First-principles data

Crystal, Case, Method, Remark, Result
bare NiAl(110), "surface Ni atom (bonded to H, 6 Al and 3 Ni, and to Se of the adsorbate; 0.1 Å below the adsorbate-free surface's top heavy atom; one of 2 alike) beside reacted H2Se (split into Se (on Al and Ni) and 2 × H (on Ni)), coverage 1.08 per nm²", PBEsol ΔSCF on r²SCAN+rVV10 geometries, "its lab check passed, but had no case like this; other products may be lower", Ni 2p3/2 XPS peak position on a Fermi-referenced binding-energy scale calibrated with one measured line 852.78 eV; Ni 2p3/2 chemical shift referenced to the substrate's own Ni 2p3/2 line -0.09 eV
"bare, unpassivated NiSi(010) (space group No. 62, Pnma setting, b shortest)", "surface Ni atom (bonded to 4 Si, and to C and Al of the adsorbate; 0.4 Å above the adsorbate-free surface's top heavy atom) beside intact adsorbed AlEt3, surface concentration Γ = 0.89 nm⁻²", PBEsol ΔSCF on r²SCAN+rVV10 geometries, "its lab check passed, but had no case like this; the thin slab distorts; the surface is metastable, as it has a lower form; its calibration, in a metal, may not carry over; at best metastable, as a reacted form is lower", Ni 2p3/2 XPS peak position on a Fermi-referenced binding-energy scale calibrated with one measured line 853.16 eV